Computed values

According to r²SCAN+rVV10, CsTmZnTe3 (space group Cmcm, #63) has a band centre from the valence band top (filled shells, Te 5s) of -10.70 eV, an electrons per atom (filled shells, Te 5p) of 4.9 and a band centre from the valence band top (filled shells, Te 5p) of -2.01 eV.
At the r²SCAN+U level, RbCaUBr6 (space group P-31c, #163) shows a band centre from the valence band top (filled shells, Br 4p) of -3.29 eV.
At the r²SCAN+rVV10 level, Cs2SnTe2Se (space group C2/m) shows a band centre from the valence band top (filled shells, Te 5s) of -9.71 eV, an electrons per atom (filled shells, Te 5p) of 4.8, a band centre from the valence band top (filled shells, Te 5p) of -0.83 eV, an electrons per atom (filled shells, Se 4p) of 4.7 and a band centre from the valence band top (filled shells, Se 4p) of -2.04 eV.
At the r²SCAN+rVV10 level, RbPb3Br7 (space group C2/m, #12) shows a band centre from the valence band top (filled shells, Br 4p) of -1.59 eV.
According to r²SCAN+rVV10, Ba3GaSb3 (space group Pnma, #62) has a band centre from the valence band top (filled shells, Sb 5s) of -8.34 eV, an electrons per atom (filled shells, Sb 5p) of 4.5 and a band centre from the valence band top (filled shells, Sb 5p) of -1.36 eV.
According to r²SCAN+rVV10, KPuH2Br8 (space group P-1, #2) has a band centre from the valence band top (filled shells, H 1s) of -4.72 eV, an electrons per atom (filled shells, Br 4p) of 5.2 and a band centre from the valence band top (filled shells, Br 4p) of -1.30 eV.
According to r²SCAN+rVV10, Rb2SrSn2Te4 (space group C2/m, #12) has a band centre from the valence band top (filled shells, Te 5s) of -10.74 eV, an electrons per atom (filled shells, Te 5p) of 4.8 and a band centre from the valence band top (filled shells, Te 5p) of -2.05 eV.
At the r²SCAN+rVV10 level, RbLaCl4 (space group Pnma, #62) shows a band centre from the valence band top (filled shells, Cl 3p) of -1.36 eV.
At the r²SCAN+rVV10 level, Sn3Bi4 (space group P-43m, #215) shows a band centre from the valence band top (filled shells, Bi 6p) of -2.31 eV.
According to r²SCAN+rVV10, C19H16ClRh (space group C2, #5) has a band centre from the valence band top (filled shells, Cl 3p) of -3.34 eV.
At the r²SCAN+rVV10 level, CsAgPu2S4 (space group Cmcm, #63) shows a band centre from the valence band top (filled shells, Pu 5f) of -1.15 eV, an electrons per atom (filled shells, S 3p) of 4.7 and a band centre from the valence band top (filled shells, S 3p) of -3.36 eV.
According to r²SCAN+rVV10, Cs2Na2CeS4 (space group C2/m, #12) has a band centre from the valence band top (filled shells, S 3p) of -0.98 eV.
At the r²SCAN+rVV10 level, Cd2GeI6 (space group R-3m, #166) shows a band centre from the valence band top (filled shells, I 5p) of -2.02 eV.
According to r²SCAN+rVV10, RbAcSeS (space group R3m, #160) has a band centre from the valence band top (filled shells, Se 4p) of -0.71 eV, an electrons per atom (filled shells, S 3p) of 4.8 and a band centre from the valence band top (filled shells, S 3p) of -0.98 eV.
At the r²SCAN+rVV10 level, RbLuMgS3 (space group Cmcm) shows a band centre from the valence band top (filled shells, S 3p) of -1.59 eV.
At the r2SCAN level, Ag3Sn5P6 (space group I-43m, #217) shows a band centre from the valence band top (filled shells, P 3p) of -3.35 eV.
At the r²SCAN+rVV10 level, Tl2CuSnBr5 (space group Cmc21, #36) shows a band centre from the valence band top (filled shells, Sn 5s) of -6.01 eV, an electrons per atom (filled shells, Sn 5p) of 1.5, an electrons per atom (filled shells, Br 4p) of 5.4 and a band centre from the valence band top (filled shells, Br 4p) of -3.34 eV.
At the r²SCAN+rVV10 level, K2NaInBr4 (space group P2/m, #10) shows a band centre from the valence band top (filled shells, Br 4p) of -2.34 eV.
At the r²SCAN+rVV10 level, BiRhCl6 (space group C2) shows a band centre from the valence band top (filled shells, Cl 3p) of -2.89 eV.
At the r²SCAN+rVV10 level, CuGa2Se3Cl (space group Cm) shows a band centre from the valence band top (filled shells, Se 4p) of -3.77 eV, an electrons per atom (filled shells, Cl 3p) of 5.4 and a band centre from the valence band top (filled shells, Cl 3p) of -4.57 eV.
At the r²SCAN+rVV10 level, K6GaBi3 (space group P21/m, #11) shows a band centre from the valence band top (filled shells, Bi 6s) of -9.95 eV, an electrons per atom (filled shells, Bi 6p) of 4.3 and a band centre from the valence band top (filled shells, Bi 6p) of -1.08 eV.
According to r²SCAN+rVV10, Rb2CeAg2Se4 (space group C2/m, #12) has a band centre from the valence band top (filled shells, Ce 4f) of -1.06 eV, an electrons per atom (filled shells, Se 4p) of 4.8 and a band centre from the valence band top (filled shells, Se 4p) of -2.18 eV.
According to r²SCAN+rVV10, Sr4GeAs4 (space group P42/nmc, #137) has a band centre from the valence band top (filled shells, As 4p) of -1.60 eV.
According to r²SCAN+rVV10, ZnPuCl6 (space group P-31m) has a band centre from the valence band top (filled shells, Cl 3p) of -1.83 eV.
According to r2SCAN, LaAgZnAs2 (space group P3m1) has a band centre from the valence band top (filled shells, Zn 3d) of -7.62 eV, an electrons per atom (filled shells, As 4s) of 1.6, a band centre from the valence band top (filled shells, As 4s) of -11.09 eV, an electrons per atom (filled shells, As 4p) of 4.2 and a band centre from the valence band top (filled shells, As 4p) of -2.85 eV.
According to r²SCAN+U+rVV10, CuUI6 (space group C2) has a band centre from the valence band top (filled shells, I 5p) of -1.87 eV.
At the r²SCAN+rVV10 level, Rb2TaNiSe4 (space group Fddd, #70) shows a band centre from the valence band top (filled shells, Se 4p) of -2.91 eV.
At the r²SCAN+rVV10 level, In3IBr2 (space group I4/mmm, #139) shows a band centre from the valence band top (filled shells, Br 4p) of -3.57 eV.
According to r²SCAN+U+rVV10, TlMnInBr6 (space group P-31c, #163) has a band centre from the valence band top (filled shells, In 5s) of -6.26 eV, an electrons per atom (filled shells, In 5p) of 1.5, an electrons per atom (filled shells, Br 4p) of 5.4 and a band centre from the valence band top (filled shells, Br 4p) of -2.06 eV.
According to r²SCAN+rVV10, Cs2RbScBr6 (space group Pmmn) has a band centre from the valence band top (filled shells, Br 4p) of -1.10 eV.
According to r²SCAN+rVV10, CsSmCdSe3 (space group Cmcm, #63) has a band centre from the valence band top (filled shells, Se 4p) of -1.55 eV.
According to r2SCAN, Na2LiGaAs2 (space group Cmce, #64) has a band centre from the valence band top (filled shells, As 4p) of -1.97 eV.